crystal	theory	remark	migration barrier of the pair of substitutional Cr and a vacancy on Cu sites [eV]
Cr diffusion in bulk Cu	r²SCAN	this method missed its lab check	0.75